Simulation summary

With DFT (LDA), we obtain for TiNb (#65) a frequency of the lowest Γ-point optical mode (negative values denote imaginary frequencies) of 83.97 1/cm.